Simulation summary

When BaCa2MnAs3 (Pnma) is calculated with DFT-PBE, the maximum local spin moment is 3.590 Bohr magnetons.
When TiWRuCu (P4mm) is calculated with LAK (remark: doubtful: it includes the strain energy of another functional's geometry), the enthalpy of formation is 0.07 eV/atom.
We ran HSE06@PBE on LiHO (Pmc2_1) and found that its computed VBM–CBM gap is 6.33 eV.
When Ni3Al4 (Cm) is calculated with MEAM (force field) (remark: doubtful: it relaxed to a cell whose proportions differ from the given one's by over 8%; without LO-TO splitting), the ω_max(Γ) is 397 cm⁻¹.
When ordered In0.8Al0.2N (C2/m) ((001) plane strained biaxially by -2%) is calculated with DFT-PBEsol, the m_h* (harmonic average over directions) is 0.494 m0, the strain energy is 11.43 meV per atom and the mean in-plane stress σ_∥ (positive = tensile) is -7.881 GPa.
We ran PET-OMat-S (machine-learned potential) on ordered Ge0.25Si0.75O2 (Immm) and found that its V/N is 8.5 Å³ per atom.
When Bi (P63/mmc) is calculated with DFT-PBE, the D(E) averaged from about 0.2 eV below to about 0.2 eV above E_F is 0.642 states/eV per atom, the average v_F is 11.12 10⁵ m/s and the relative energy vs. the R-3m polymorph is 141.6 meV per atom.
We ran DFT-PBEsol on TiTeSe4 (Cmmm) (at 1.5 GPa) and found that its cell length a is 8.758 angstrom, its b lattice parameter is 8.903 angstrom, its cell parameter along the c axis is 3.835 angstrom, its D_calc is 5.457 g/cm3, its mean nearest-neighbour (NN) spacing is 2.547 angstrom and its mean bond length between the Ti site and its 6 nearest neighbours is 2.512 angstrom.
We ran DFT-PBEsol on Li3GaO3 (R32) and found that its m_h* (harmonic average over directions) is 2.116 m0.
When CuPS2 (Amm2) is calculated with PET-OMAD-S (machine-learned potential) (remark: without LO-TO splitting), the ω_max(Γ) is 309 cm⁻¹.
When rhombohedral germanium selenide (R3m) is calculated with DFT (r2SCAN) (remark: doubtful: it includes the strain energy of another functional's geometry), the E − E_rocksalt is -27.89 meV per atom.
When PtPdAu2 (P2/m) is calculated with EAM (force field), the modulus of rigidity (Hill average) is 37.25 GPa, the E_Hill is 104.9 GPa, the Poisson's ratio (Voigt–Reuss–Hill average) is 0.408, the longitudinal sound speed in the polycrystalline material is 3.632 km/s, the transverse sound velocity v_t of the polycrystalline aggregate is 1.429 km/s and the Debye temperature from elastic constants is 192.0 K.
When GaS (P-6m2) is calculated with HSE06@PBE, the computed VBM–CBM gap is 2.37 eV. When GaS (P63/mmc) is measured, the band gap is 2.5 eV.
When wurtzite magnesium telluride is calculated with LDA (VWN), the m_h* (harmonic average over directions) is 0.430 m0.
When FePtPdNi (Pmmm) ((100) plane strained biaxially by -2.4%) is calculated with DFT-PBEsol, the V/N is 12.8 Å³ per atom.
We ran DFT-PBE on Sc4In2AlN7 (R3m) (+1.5% [0001] uniaxial strain) and found that its cell length a is 3.195 angstrom, its cell parameter along the c axis is 55.34 angstrom, its D_calc is 5.443 g/cm3, its mean nearest-neighbour (NN) spacing is 2.243 angstrom, its d_min(Al–first shell) is 2.154 angstrom and its largest Al–ligand distance in the first coordination shell is 2.173 angstrom.
When palladium dioxide (P4_2/mnm) (under 4 GPa pressure) is calculated with DFT-PBE, the volume change is -2.075 %.
When ordered PtGe0.5Si0.5 (Pmc2_1) ((001) plane strained biaxially by -1%) is calculated with revTPSS, the D(E) averaged from about 0.2 eV below to about 0.2 eV above E_F is 0.230 states/eV per atom.
We ran DFT (r2SCAN) on EuPb3 (P4/mmm) (applied [110]–[001] shear of +3.6%) and found that its net spin moment is 0.00 μ_B/atom.
When ordered W0.75Mo0.25C (Imm2) (-0.75% [100] uniaxial strain) is calculated with DFT-PBEsol, the largest C–ligand distance in the first coordination shell is 2.195 angstrom and the avg. transverse strain ε_T is 0.171 %.
We ran PET-OMat-S+D3(BJ) (machine-learned potential) on InBPSb (R3m) and found that its modulus of rigidity (Hill average) is 42.38 GPa, its E_Hill is 106.2 GPa, its stiffness matrix element C11 is 130.1 GPa, its stiffness matrix element C12 is 36.48 GPa, its stiffness matrix element C13 is 36.41 GPa and its stiffness matrix element C33 is 171.6 GPa.
We ran DFT-PBEsol on ordered Ta0.5Nb0.5P (P-3m1) and found that its V/N is 15.6 Å³ per atom.
We ran DFT-PBE on wurtzite BeTe (P63mc) and found that its modulus of rigidity (Hill average) is 40.12 GPa, its E_Hill is 97.43 GPa, its stiffness matrix element C11 is 115.0 GPa, its stiffness matrix element C12 is 32.64 GPa and its stiffness matrix element C13 is 20.99 GPa.
We ran MACE-MPA-0+D3(BJ) (machine-learned potential) on KH2N (P4_2/ncm) and found that its enthalpy of formation is -0.51 eV/atom. Experiment gives KH2N (P21/m) a formation enthalpy of -130 kJ/mol.
We ran PET-OMAD-S (machine-learned potential) on ordered Mg0.5Cd0.5F2 (Cmmm) ((010) plane strained biaxially by +3%) and found that its V/N is 13.8 Å³ per atom.
When CoNi2Si6 (I4/mmm) is calculated with PW91, the V/N is 13.2 Å³ per atom.
When ThGe2 (I41/amd) (-0.75% biaxial strain in the (001) plane) is calculated with SevenNet-0 (machine-learned potential), the strain energy is 0.879 meV per atom and the mean in-plane stress σ_∥ (positive = tensile) is -0.825 GPa.
When Ag3Au3Sb2 (R3m) (under 4 GPa pressure) is calculated with r²SCAN+D4, the D(E) averaged from about 0.2 eV below to about 0.2 eV above E_F is 0.362 states/eV per atom.
We ran DFT-PBEsol on SiGe (Pmma) (+2% biaxial strain in the (010) plane) and found that its strain energy is 9.574 meV per atom and its mean in-plane stress σ_∥ (positive = tensile) is 3.410 GPa.
When ordered Ge0.8Si0.2 (C2/m) ((100) plane strained biaxially by +1.6%) is calculated with rVV10, the computed VBM–CBM gap is 0.00 eV. In the lab, unstrained Ge0.8Si0.2 (alloy, Fd-3m) shows a band gap of 0.86 eV (single crystal).
When a sheet of W3MoS7Te (-1.2% biaxial strain in its plane) is calculated with revTPSS, the m_e* is 0.44 m0.
When SrPbGeO4 (P2_12_12_1) ((010) plane strained biaxially by +2.25%) is calculated with PET-MAD-S 1.6 (machine-learned potential), the strain energy is 6.868 meV per atom and the mean in-plane stress σ_∥ (positive = tensile) is 3.014 GPa.